Computed values

We ran r2SCAN+U on MoWO6 (P2_1/c, monoclinic) and found that its magnetization M is 0.0 μB/atom. We ran r2SCAN+rVV10 on CoBTe3 (P2_1, monoclinic) and found that its magnetization M is 0.0 μB/atom. When NaLiSn2 (R-3m) is calculated with DFT-r2SCAN, the magnetization M is 0.0 μB/atom. We ran r2SCAN+rVV10 on Zn2TeS (P3, trigonal) and found that its magnetization M is 0.0 μB/atom. When Fe3CrAs3 (P2_1/m, monoclinic) is calculated with r2SCAN+rVV10, the magnetization M is 0.0 μB/atom. When BaNi2Cl6 (P-1) is calculated with r2SCAN+U (remark: the magnetic order is undecided), the magnetization M is 0.0 μB/atom. We ran r2SCAN+rVV10 on Ga2Se (I4_1/amd, tetragonal) and found that its magnetization M is 0.0 μB/atom. When Fr2KSb (Pmn21) is calculated with r2SCAN+rVV10, the magnetization M is 0.0 μB/atom. When SnInCuGeAs4 (I-4, tetragonal) is calculated with DFT-r2SCAN, the magnetization M is 0.0 μB/atom. When Tc2Nb4O15 (C2/c, monoclinic) is calculated with DFT-r2SCAN, the magnetization M is 0.0 μB/atom. We ran DFT-r2SCAN on Cs5ZrTiF13 (P3m1) and found that its magnetization M is 0.0 μB/atom. We ran DFT-r2SCAN on Ni3Ti2ZrAs (Pmmn, orthorhombic) and found that its magnetization M is 0.0 μB/atom.